DFT results

According to r²SCAN, orthorhombic Sr2RhAuIn4 (Amm2) has a width of the hyperbolic frequency range of 0.00 eV and a mean ε2 over 800–2500 nm (interband only, no Drude term) of 31. At the r²SCAN level, cubic YRu2 (Fd-3m) shows a volume per atom of 17.7 Å³ per atom. According to r2SCAN+rVV10, Ga4Te3 (Pnnm) has an electron effective mass along the a axis of 0.16 m₀, an electron effective mass along the b axis of 0.33 m₀ and an effective electron mass in the c direction of 0.39 m₀. At the r2SCAN+U level, rhombohedral FeIn2AlO6 (R3) shows a formation enthalpy of -2.19 eV atom⁻¹.